Calculated properties

| Compound | Case | Functional | Remark | Result |
|---|---|---|---|---|
| SiH$_3$CH$_3$(ads) → SiH$_2$CH$_3$(ads) + H(ads) on Si-terminated CoSi$_2$(111), CH$_2$CHCH$_2$-precovered at 6.3 nm⁻² | slab area 1.12 × 10⁻¹⁴ cm² per cell | harmonic transition-state theory on rev-vdW-DF2 | this method missed its lab check on clean surfaces' barriers; the surface itself rearranges; the search may have missed a lower arrangement of the layer; no saddle was found on the path | log10 k$_f$(200 °C) in s⁻¹ -11.3; log10 k$_f$(300 °C) in s⁻¹ -7.2; log10 k$_f$(400 °C) in s⁻¹ -4.4; log10 of the reactive sticking probability at 300 °C, assuming no blocking by the layer -19.4 |
| fragmentation of adsorbed CH$_3$CCH$_2$N(CH$_3$)CH$_3$ into N(CH$_3$)$_2$ and CH$_3$CCH$_2$ adspecies on Al-terminated NiAl(100) | - | harmonic transition-state theory on optB88-vdW//rev-vdW-DF2 | the same calculation in rev-vdW-DF2 missed its lab check on barriers | log10 k$_f$(200 °C) in s⁻¹ 9.1; log10 k$_f$(300 °C) in s⁻¹ 10.2; log10 k$_f$(400 °C) in s⁻¹ 11.0; log₁₀(k_−1/s⁻¹), reverse step, per site with θ = 1 for each reacting adsorbate, T = 300 °C 1.6 |
| reaction Si(CH3)(N(C(CH3)(NCH3))(CH3))* → Me-amd* + SiCH3* on Co(0001) | Me-amd: N,N'-dimethylacetamidinate | harmonic transition-state theory on rev-vdW-DF2 | this method missed its lab check on barriers | log10 k$_f$(200 °C) in s⁻¹ 11.1; log10 k$_f$(300 °C) in s⁻¹ 11.5; log10 k$_f$(400 °C) in s⁻¹ 11.7; log₁₀(k_−1/s⁻¹), reverse step, per site with θ = 1 for each reacting adsorbate, T = 300 °C 9.0 |
| the reaction Ni(tmeda)* → Ni(CH3N(CH2)CH2CH2N(CH3)CH3)* + H* on Al-terminated Ni2Al3(10-11) | tmeda: tetramethylethylenediamine | harmonic transition-state theory on RPBE//rev-vdW-DF2 | - | log10 k$_f$(200 °C) in s⁻¹ -1.2; log10 k$_f$(300 °C) in s⁻¹ 1.2; log10 k$_f$(400 °C) in s⁻¹ 2.9; log₁₀(k_−1/s⁻¹), reverse step, per site with θ = 1 for each reacting adsorbate, T = 300 °C -1.2 |
| reaction Pt(CH3)3(Cp)* → Pt(cyclo[CCHCHCHCH])(CH3)3* + H* on Pt(111) | - | harmonic transition-state theory on rev-vdW-DF2 | this method missed its lab check on barriers; the barrier may be too low, as DFT didn't follow the whole path | log10 k$_f$(200 °C) in s⁻¹ 8.0; log10 k$_f$(300 °C) in s⁻¹ 8.9; log10 k$_f$(400 °C) in s⁻¹ 9.5; log10 of the probability of reaction per surface impingement from the gas at 300 °C 0.0 |
| CH$_3$O* dissociating to HCHO* + H* on Al/Cu-terminated θ-CuAl$_2$(101) | - | harmonic transition-state theory on rev-vdW-DF2 | this method missed its lab check on barriers | log10 k$_f$(200 °C) in s⁻¹ -4.2; log10 k$_f$(300 °C) in s⁻¹ -1.3; log10 k$_f$(400 °C) in s⁻¹ 0.7; log₁₀(k_−1/s⁻¹), reverse step, per site with θ = 1 for each reacting adsorbate, T = 300 °C 4.6 |
| the reaction Si3H8* → SiH3SiHSiH3* + H* on Si-terminated NiSi2(111) precovered with 8.7 Cl per nm² | 1.15 nm² cell | harmonic transition-state theory on optB88-vdW//rev-vdW-DF2 | the same calculation in rev-vdW-DF2 missed its lab check on clean surfaces' barriers; the surface itself rearranges | log10 k$_f$(200 °C) in s⁻¹ -7.4; log10 k$_f$(300 °C) in s⁻¹ -4.1; log10 k$_f$(400 °C) in s⁻¹ -1.7; log₁₀(k_−1/s⁻¹), reverse step, per site with θ = 1 for each reacting adsorbate, T = 300 °C 5.5; log10 of the reactive sticking probability at 300 °C, assuming no blocking by the layer -16.1 |
| Si$_3$H$_8$(ads) → SiH$_3$SiH$_2$SiH$_2$(ads) + H(ads) on Si-terminated NbSi$_2$(10$\bar{1}$2), CH$_3$-precovered at 7.8 nm⁻² | slab area 1.53 × 10⁻¹⁴ cm² per cell | harmonic transition-state theory on RPBE//rev-vdW-DF2 | the surface itself rearranges; it may split as it lands; may include a further rebuilding of the surface; getting through the layer probably has a higher barrier; the reactant is unbound in this method, so this means little | log10 k$_f$(200 °C) in s⁻¹ 3.0; log10 k$_f$(300 °C) in s⁻¹ 4.4; log10 k$_f$(400 °C) in s⁻¹ 5.3 |
| the reaction Sc(cyclo[CCHCHCHCH])(Me-amd)(Cp)* → Sc(Me-amd)(Cp)* + cyclo[CCHCHCHCH]* on Sc/Si-terminated ScSi(010) (axes c < a < b) | Me-amd: N,N'-dimethylacetamidinate | harmonic transition-state theory on rev-vdW-DF2 | this method missed its lab check on barriers; an adsorbate's ring lies on the surface, and has nearly left its metal; the saddle is mainly another motion than the bond's breaking | log10 k$_f$(200 °C) in s⁻¹ 10.4; log10 k$_f$(300 °C) in s⁻¹ 10.9; log10 k$_f$(400 °C) in s⁻¹ 11.2 |
| reaction Ru(MeCp)2* → Ru(MeCp)* + (MeCp)* on Ru(0001) precovered with 1.3 (MeCp) per nm² | slab area 1.59 × 10⁻¹⁴ cm² per cell | harmonic transition-state theory on RPBE//rev-vdW-DF2 | DFT didn't follow the whole path; may be too fast, as any rise to the separated fragments isn't counted; the reactant is unbound in this method, so this means little | log10 k$_f$(200 °C) in s⁻¹ -3.2; log10 k$_f$(300 °C) in s⁻¹ -0.3; log10 k$_f$(400 °C) in s⁻¹ 1.7 |
| elementary reaction cyclo[CH$_2$CH$_2$CH$_2$CH$_2$CH$_2$CH$_2$CH$_2$CH$_2$]_ads → cyclo[CH$_2$CH$_2$CH$_2$CH$_2$CH$_2$CH$_2$CH$_2$CH]_ads + H_ads over Al/Cu-terminated eta2-CuAl(001) (axis setting b < c < a) | - | harmonic transition-state theory on RPBE//rev-vdW-DF2 | the reactant is unbound in this method, so this means little | log10 k$_f$(200 °C) in s⁻¹ -3.3; log10 k$_f$(300 °C) in s⁻¹ -0.6; log10 k$_f$(400 °C) in s⁻¹ 1.3 |
| reaction Co(iPr-amd)2* → Co(iPr-amd)* + iPr-amd* on Co/Si-terminated CoSi(100) precovered with 1.9 N(CH3)2 per nm² | 1.56 nm² cell, iPr-amd: N,N'-diisopropylacetamidinate | harmonic transition-state theory on rev-vdW-DF2 | this method missed its lab check on clean surfaces' barriers; close to its periodic image, so may depend on the cell's size; the barrier may be far too high, as the path may not begin at the reactant's lowest pose; the surface itself rearranges; the layer rearranges into a higher form than its reference, and a lower one may exist; only an estimate, as no saddle converged; may be too fast, as any rise to the separated fragments isn't counted | log10 k$_f$(200 °C) in s⁻¹ -10.8; log10 k$_f$(300 °C) in s⁻¹ -6.6; log10 k$_f$(400 °C) in s⁻¹ -3.7 |
| splitting of chemisorbed MoBr$_2$ into adsorbed MoBr and a bromine adatom on Si-terminated Mo$_5$Si$_3$(110) | - | harmonic transition-state theory on rev-vdW-DF2 | this method missed its lab check on barriers | log10 k$_f$(200 °C) in s⁻¹ -1.7; log10 k$_f$(300 °C) in s⁻¹ 0.8; log10 k$_f$(400 °C) in s⁻¹ 2.6; log₁₀(k_−1/s⁻¹), reverse step, per site with θ = 1 for each reacting adsorbate, T = 300 °C 4.8 |
| reaction chd* → cyclo[CH2CHCHCHCHCH]* + H* on Mo(110) precovered with 2.3 (Cp) per nm² | 1.75 nm² cell, chd: 1,3-cyclohexadiene | harmonic transition-state theory on optB88-vdW//rev-vdW-DF2 | the same calculation in rev-vdW-DF2 missed its lab check on clean surfaces' barriers; may be too fast, as any rise to the separated fragments isn't counted | log10 k$_f$(200 °C) in s⁻¹ 12.2; log10 k$_f$(300 °C) in s⁻¹ 12.4; log10 k$_f$(400 °C) in s⁻¹ 12.6 |
| the reaction Al(N(CH3)2)3* → Al(N(CH3)2)2* + N(CH3)2* on Al-terminated RuAl(100) precovered with 1.9 acac per nm² | 1.61 nm² cell, acac: acetylacetonate | harmonic transition-state theory on optB88-vdW//rev-vdW-DF2 | the same calculation in rev-vdW-DF2 missed its lab check on clean surfaces' barriers; the barrier may be far too high, as the path may not begin at the reactant's lowest pose; the layer rearranges into a higher form than its reference, and a lower one may exist; may be too fast, as any rise to the separated fragments isn't counted | log10 k$_f$(200 °C) in s⁻¹ 3.2; log10 k$_f$(300 °C) in s⁻¹ 5.1; log10 k$_f$(400 °C) in s⁻¹ 6.4; log10 of the reactive sticking probability at 300 °C, assuming no blocking by the layer 0.0 |
| surface reaction H$_2$O_ads → OH_ads + H_ads on Rh(211) with 7.5 × 10¹⁴ cm⁻² of preadsorbed O | slab area 1.07 × 10⁻¹⁴ cm² per cell | harmonic transition-state theory on RPBE//rev-vdW-DF2 | - | log10 k$_f$(200 °C) in s⁻¹ -0.9; log10 k$_f$(300 °C) in s⁻¹ 1.3; log10 k$_f$(400 °C) in s⁻¹ 3.0; log₁₀(k_−1/s⁻¹), reverse step, per site with θ = 1 for each reacting adsorbate, T = 300 °C 4.0; log10 of the reactive sticking probability at 300 °C, assuming no blocking by the layer -13.5 |
| the reaction Si2H6* → SiH3SiH2* + H* on Ni-terminated δ-Ni2Si(100) (axes b < a < c) precovered with 5.7 CO per nm² | 1.05 nm² cell | harmonic transition-state theory on rev-vdW-DF2 | this method missed its lab check on clean surfaces' barriers; an adsorbate has partly split; it may split as it lands | log10 k$_f$(200 °C) in s⁻¹ 12.2; log10 k$_f$(300 °C) in s⁻¹ 12.4; log10 k$_f$(400 °C) in s⁻¹ 12.5 |
| decomposition of adsorbed Ir(hfac)(CO) to adsorbed Ir(CO) and adsorbed hexafluoroacetylacetonate on Ir(100) | hfac: hexafluoroacetylacetonate | harmonic transition-state theory on rev-vdW-DF2 | this method missed its lab check on barriers; a bond is so stretched that an adsorbate may be little more than its pieces; the barrier may be too low, as DFT didn't follow the whole path | log10 k$_f$(200 °C) in s⁻¹ 5.4; log10 k$_f$(300 °C) in s⁻¹ 6.7; log10 k$_f$(400 °C) in s⁻¹ 7.5 |
| the reaction cyclo[CH2CH2CHCHCH]* → CpH* + H* on Si-terminated ZrSi2(021) (axes c < a < b) | - | harmonic transition-state theory on rev-vdW-DF2 | this method missed its lab check on barriers | log10 k$_f$(200 °C) in s⁻¹ 3.0; log10 k$_f$(300 °C) in s⁻¹ 4.8; log10 k$_f$(400 °C) in s⁻¹ 6.0; log₁₀(k_−1/s⁻¹), reverse step, per site with θ = 1 for each reacting adsorbate, T = 300 °C 2.9 |
| the reaction Ta(CH3)3Cl2* → Ta(CH2)(CH3)2Cl2* + H* on Si-terminated TaSi2(10-12) precovered with 13.8 H per nm² | 1.53 nm² cell | harmonic transition-state theory on r2SCAN+rVV10//rev-vdW-DF2 | the same calculation in rev-vdW-DF2 missed its lab check on clean surfaces' barriers; the surface itself rearranges; may be too fast, as any rise to the separated fragments isn't counted | log10 k$_f$(200 °C) in s⁻¹ -7.1; log10 k$_f$(300 °C) in s⁻¹ -3.8; log10 k$_f$(400 °C) in s⁻¹ -1.5; log10 of the reactive sticking probability at 300 °C, assuming no blocking by the layer -16.4 |
| elementary step WOF$_4$* → WOF$_3$* + F* on the Si termination of tetragonal WSi$_2$(112) at 6.4 nm⁻² Cl precoverage | slab area 1.24 × 10⁻¹⁴ cm² per cell | harmonic transition-state theory on r2SCAN+rVV10//rev-vdW-DF2 | the same calculation in rev-vdW-DF2 missed its lab check on clean surfaces' barriers; the surface itself rearranges; the layer has a lower arrangement that the search missed; may include a further rebuilding of the surface; may be too fast, as any rise to the separated fragments isn't counted | log10 k$_f$(200 °C) in s⁻¹ 3.8; log10 k$_f$(300 °C) in s⁻¹ 5.3; log10 k$_f$(400 °C) in s⁻¹ 6.3 |
| reaction Hf(N(CH3)2)(NH2)(Cp)* → Hf(N(CH3)2)Cp(NH)* + H* on Hf/N-terminated HfN(100) | - | harmonic transition-state theory on r2SCAN+rVV10//rev-vdW-DF2 | the same calculation in rev-vdW-DF2 missed its lab check on barriers; the barrier may be too low, as DFT didn't follow the whole path | log10 k$_f$(200 °C) in s⁻¹ 5.7; log10 k$_f$(300 °C) in s⁻¹ 7.0; log10 k$_f$(400 °C) in s⁻¹ 7.9; log₁₀(k_−1/s⁻¹), reverse step, per site with θ = 1 for each reacting adsorbate, T = 300 °C -1.0 |
| reaction Ti(CH3)Cl3* + H* → Ti(CH3)Cl2* + HCl* on Al-terminated γ-TiAl(110) precovered with 8.8 H per nm² | slab area 1.37 × 10⁻¹⁴ cm² per cell | harmonic transition-state theory on rev-vdW-DF2 | this method missed its lab check on clean surfaces' barriers; only an estimate, as no saddle converged; may be too fast, as any rise to the separated fragments isn't counted | log10 k$_{fwd}$ (s⁻¹ per site, unit coverages) at 200 °C -8.9; log10 k$_{fwd}$ (s⁻¹ per site, unit coverages) at 300 °C -4.7; log10 k$_{fwd}$ (s⁻¹ per site, unit coverages) at 400 °C -1.8 |
| the reaction Sc(Me-amd)Cp2* → Sc(Me-amd)(Cp)* + (Cp)* on Al/Sc-terminated Al3Sc(111) precovered with 3.4 C2H5 per nm² | 2.03 nm² cell, Me-amd: N,N'-dimethylacetamidinate | harmonic transition-state theory on optB88-vdW//rev-vdW-DF2 | the same calculation in rev-vdW-DF2 missed its lab check on clean surfaces' barriers; may be too fast, as any rise to the separated fragments isn't counted | log10 k$_f$(200 °C) in s⁻¹ -0.4; log10 k$_f$(300 °C) in s⁻¹ 1.7; log10 k$_f$(400 °C) in s⁻¹ 3.2 |
| reaction RhCl(CO)2* → Rh(CO)2* + Cl* on Si-terminated MnP-type RhSi(011) (axes b < a < c) precovered with 7.6 Cl per nm² | slab area 1.58 × 10⁻¹⁴ cm² per cell | harmonic transition-state theory on rev-vdW-DF2 | this method missed its lab check on clean surfaces' barriers; the layer rearranges into a higher form than its reference, and a lower one may exist; an adsorbed state may be short-lived; may be too fast, as any rise to the separated fragments isn't counted | log10 k$_f$(200 °C) in s⁻¹ 11.9; log10 k$_f$(300 °C) in s⁻¹ 12.2; log10 k$_f$(400 °C) in s⁻¹ 12.3 |
| MoI$_4$* + SiI$_3$* → MoI$_3$* + SiI$_4$* over the Mo/Si-terminated (110) surface of the tetragonal polymorph of MoSi$_2$ | - | harmonic transition-state theory on optB88-vdW//rev-vdW-DF2 | the same calculation in rev-vdW-DF2 missed its lab check on barriers; close to its periodic image, so may depend on the cell's size; no saddle was found on the path | log10 k$_{fwd}$ (s⁻¹ per site, unit coverages) at 200 °C 2.0; log10 k$_{fwd}$ (s⁻¹ per site, unit coverages) at 300 °C 4.1; log10 k$_{fwd}$ (s⁻¹ per site, unit coverages) at 400 °C 5.5; log₁₀(k_−1/s⁻¹), reverse step, per site with θ = 1 for each reacting adsorbate, T = 300 °C 13.1 |
| reaction Al(EtCp)Cl* → Al(EtCp)* + Cl* on Al/Ir-terminated IrAl(110) | - | harmonic transition-state theory on RPBE//rev-vdW-DF2 | an adsorbate's ring lies on the surface, and has nearly left its metal | log10 k$_f$(200 °C) in s⁻¹ -4.0; log10 k$_f$(300 °C) in s⁻¹ -1.2; log10 k$_f$(400 °C) in s⁻¹ 0.7 |
| the reaction SiH3N(CH3)2* → SiH2N(CH3)2* + H* on Si-terminated PtSi(011) (axes b < a < c) precovered with 15.8 Si per nm² | 1.58 nm² cell | harmonic transition-state theory on optB88-vdW//rev-vdW-DF2 | the same calculation in rev-vdW-DF2 missed its lab check on clean surfaces' barriers; the surface itself rearranges; the search may have missed a lower arrangement of the layer; may be too fast, as any rise to the separated fragments isn't counted | log10 k$_f$(200 °C) in s⁻¹ 4.9; log10 k$_f$(300 °C) in s⁻¹ 6.2; log10 k$_f$(400 °C) in s⁻¹ 7.2; log10 of the probability of reaction per surface impingement from the gas at 300 °C -2.0 |
| elementary step cyclo[C(CH$_3$)CH$_2$CH$_2$CH$_2$CH]* → cyclo[C(CH$_3$)CH$_2$CH$_2$CHCH]* + H* on Si-terminated HfSi (210), axes b < c < a | - | harmonic transition-state theory on optB88-vdW//rev-vdW-DF2 | the same calculation in rev-vdW-DF2 missed its lab check on barriers | log10 k$_f$(200 °C) in s⁻¹ 4.3; log10 k$_f$(300 °C) in s⁻¹ 5.9; log10 k$_f$(400 °C) in s⁻¹ 6.9; log₁₀(k_−1/s⁻¹), reverse step, per site with θ = 1 for each reacting adsorbate, T = 300 °C 9.6; log10 of the probability of reaction per surface impingement from the gas at 300 °C -2.7 |
| I loss from AlI$_3$* to give AlI$_2$* and I* on the Al-terminated (110) facet of Al$_3$Ta already carrying 17.2 Al adatoms per nm² | slab area 1.4 × 10⁻¹⁴ cm² per cell | harmonic transition-state theory on r2SCAN+rVV10//rev-vdW-DF2 | the same calculation in rev-vdW-DF2 missed its lab check on clean surfaces' barriers; may be too fast, as any rise to the separated fragments isn't counted | log10 k$_f$(200 °C) in s⁻¹ 12.4; log10 k$_f$(300 °C) in s⁻¹ 12.4; log10 k$_f$(400 °C) in s⁻¹ 12.4; log10 of the probability of reaction per surface impingement from the gas at 300 °C 0.0 |
| the reaction SiH3CH3* → CH3* + SiH3* on Si-terminated C54-TiSi2(111) precovered with 4.4 CH3CH(CH3)O per nm² | 1.36 nm² cell | harmonic transition-state theory on r2SCAN+rVV10//rev-vdW-DF2 | the same calculation in rev-vdW-DF2 missed its lab check on clean surfaces' barriers; the surface itself rearranges; the layer rearranges into a lower form than its reference; an adsorbed state may be short-lived; the layer has a lower arrangement that the search missed; counts from the reactant's rearranged layer; the top may be too high, as its layer is in a higher form than the reactant's; the search may have missed a lower arrangement of the layer | log10 k$_f$(200 °C) in s⁻¹ -11.7; log10 k$_f$(300 °C) in s⁻¹ -8.1; log10 k$_f$(400 °C) in s⁻¹ -5.5 |
| the reaction Zr(CH3O)(MeCp)2(CH2)* → Zr(CH3O)(MeCp)2* + CH2* on Al-terminated D023-ZrAl3(110) | - | harmonic transition-state theory on RPBE//rev-vdW-DF2 | no saddle, and the path may rise further | log10 k$_f$(200 °C) in s⁻¹ 3.2; log10 k$_f$(300 °C) in s⁻¹ 4.9; log10 k$_f$(400 °C) in s⁻¹ 6.2; log₁₀(k_−1/s⁻¹), reverse step, per site with θ = 1 for each reacting adsorbate, T = 300 °C 0.4 |